Simulation summary

HSE06 hybrid DFT run on Au2 Rh1 Sr8 (space group #12), Ag replacing Au, 1 in every 6 substituted finished: electronic density of states near the Fermi level (within about 0.4 eV) = 0.578 states/eV per atom